DFT results

When a neutral missing vanadium atom (site 2 of 2) in trigonal TiV2MoN4 [P3m1, #156] (32-atom cell, from the pure elements) is calculated with PET-MAD-S 1.6 (machine-learned potential), the formation enthalpy is 2.48 eV. We ran PBEsol on a neutral Rh vacancy (site 2 of 2) in Ba2Rh [P-3m1] (36-atom cell, Ba-rich) and found that its formation enthalpy is -0.66 eV.